| compound | case | method | remark | result |
|---|---|---|---|---|
| HfO2/SiO2 on Si0.5Ge0.5(001) strained to Si | interstitial H (charge +1; 8.1 Å into the Si0.5Ge0.5 from the Si0.5Ge0.5/SiO2 interface at the channel's lower face; nearest its centre are H at 0.0 Å, Si at 1.6 Å and Ge at 1.7 Å) in a stack | PBEsol on HSE06 geometries | atoms' shifts narrowly missed their lab check; one small model of the interface; the alloy is an ordered stand-in; includes a wider rearrangement of the stack; atoms move off their sites | Si 2p ΔBE due to the defect (initial state, single atom, r = 1.6 Å from the defect centre) 0.65 eV; Ge 2p ΔBE due to the defect (initial state, single atom, r = 1.7 Å from the defect centre) 0.88 eV; defect-induced ΔEB(Si 2p) (initial state, averaged over 2 atoms 3.0 Å from the defect center) 0.24 eV; Ge 2p ΔBE due to the defect (initial state, single atom, r = 3.1 Å from the defect centre) 0.32 eV; defect-induced initial-state Si 2p binding-energy shift for one atom 3.1 Å from the defect center (lower-valued of 2 site types at that distance) 0.12 eV; defect-induced ΔEB(Si 2p) (initial state, one atom 3.1 Å from the defect center, higher of 2 distinct values there) 0.24 eV |
| SiO2 on the polar planes of SiC (4H polytype) | Si vacancy with added 2 H (charge 0; 3.0 Å into the 4H-SiC from the interface at the Si face (0001) of 4H-SiC; nearest its centre are H at 0.9 Å, H at 0.9 Å and C at 1.9 Å) in a stack | PBEsol on HSE06 geometries | atoms' shifts narrowly missed their lab check; one small model of the interface | defect-induced ΔEB(Si 2p) (initial state, averaged over 2 atoms 3.1 Å from the defect center) -0.09 eV; defect-induced initial-state Si 2p binding-energy shift for one atom 3.2 Å from the defect center (lower-valued of 2 site types at that distance) -0.13 eV; defect-induced ΔEB(Si 2p) (initial state, one atom 3.2 Å from the defect center, higher of 2 distinct values there) -0.07 eV; defect-induced ΔEB(Si 2p) (initial state, averaged over 2 atoms 3.3 Å from the defect center) -0.10 eV; defect-induced ΔEB(Si 2p) (initial state, averaged over 2 atoms 3.4 Å from the defect center) -0.15 eV; C 1s ΔBE due to the defect (initial state, single atom, r = 3.4 Å from the defect centre) 0.15 eV |
| HfO2/SiO2 on Si0.75Ge0.25(001) pseudomorphically strained to Si | Si vacancy (charge 0; spin moment 2 μB; 7.3 Å into the Si0.75Ge0.25 from the Si0.75Ge0.25/SiO2 interface at the channel's upper face; nearest its centre are Ge at 2.0 Å, Si at 2.1 Å and Ge at 2.3 Å) in a stack | PBEsol on HSE06 geometries | atoms' shifts narrowly missed their lab check; one small model of the interface; the alloy is an ordered stand-in | defect-induced Si 2p core-level binding energy shift (initial-state approximation, mean of 4 atoms at 3.8 Å from the defect centre, lower-valued of 2 groups there) -0.04 eV; defect-induced ΔEB(Si 2p) (initial state, one atom 3.8 Å from the defect center, higher of 2 distinct values there) 0.01 eV; defect-induced Si 2p core-level binding energy shift (initial-state approximation, mean of 4 atoms at 3.9 Å from the defect centre, lower-valued of 2 groups there) -0.08 eV; defect-induced ΔEB(Si 2p) (initial state, one atom 3.9 Å from the defect center, higher of 2 distinct values there) -0.04 eV; Si 2p ΔBE due to the defect (initial state, single atom, r = 4.4 Å from the defect centre) -0.05 eV |
| fully strained Si0.5Ge0.5 on Si(001) | Ge vacancy (charge -2; 3.5 Å into the Si0.5Ge0.5 from the interface; nearest its centre are Si at 1.2 Å, Si at 2.1 Å and Ge at 2.1 Å) in a stack | PBEsol on HSE06 geometries | atoms' shifts narrowly missed their lab check; one small model of the interface | Si 2p ΔBE due to the defect (initial state, single atom, r = 1.2 Å from the defect centre) 0.40 eV; Si 2p ΔBE due to the defect (initial state, single atom, r = 2.1 Å from the defect centre) -0.42 eV; defect-induced ΔEB(Ge 2p) (initial state, averaged over 2 atoms 2.1 Å from the defect center) -0.66 eV; Si 2p ΔBE due to the defect (initial state, single atom, r = 3.5 Å from the defect centre) -0.36 eV; defect-induced ΔEB(Ge 2p) (initial state, averaged over 2 atoms 3.5 Å from the defect center) -0.64 eV; Si 2p ΔBE due to the defect (initial state, single atom, r = 3.6 Å from the defect centre) -0.19 eV |
| amorphous SiO2 between TiN(001) electrodes with 1.7 more O per nm² | interstitial O (1.8 Å into the amorphous SiO2 from the electrode's outer plane; nearest its centre are O at 0.0 Å, Si at 1.6 Å and Ti at 1.8 Å) in a stack | PBEsol on r²SCAN geometries | atoms' shifts narrowly missed their lab check; one small model of the interface | Si 2p ΔBE due to the defect (initial state, single atom, r = 1.6 Å from the defect centre) -0.40 eV; Ti 2p ΔBE due to the defect (initial state, single atom, r = 1.8 Å from the defect centre) 0.37 eV; O 1s ΔBE due to the defect (initial state, single atom, r = 2.5 Å from the defect centre) -0.51 eV; O 1s ΔBE due to the defect (initial state, single atom, r = 2.7 Å from the defect centre) 0.00 eV; N 1s ΔBE due to the defect (initial state, single atom, r = 2.7 Å from the defect centre) -0.07 eV; defect-induced ΔEB(O 1s) (initial state, averaged over 2 atoms 2.8 Å from the defect center) 0.00 eV |
| HfO2/SiO2/Si(001) | interstitial H (charge +1; 0.9 Å into the Si from the Si/SiO2 interface at the channel's upper face; nearest its centre are H at 0.0 Å, Si at 1.6 Å and Si at 1.6 Å) in a stack | PBEsol on HSE06 geometries | atoms' shifts narrowly missed their lab check; one small model of the interface | Si 2p ΔBE due to the defect (initial state, single atom, r = 3.4 Å from the defect centre) 0.41 eV; O 1s ΔBE due to the defect (initial state, single atom, r = 3.6 Å from the defect centre) 0.35 eV; O 1s ΔBE due to the defect (initial state, single atom, r = 3.8 Å from the defect centre) 0.31 eV; Si 2p ΔBE due to the defect (initial state, single atom, r = 3.9 Å from the defect centre) 0.43 eV; defect-induced initial-state Si 2p binding-energy shift for one atom 4.0 Å from the defect center (lower-valued of 2 site types at that distance) 0.27 eV |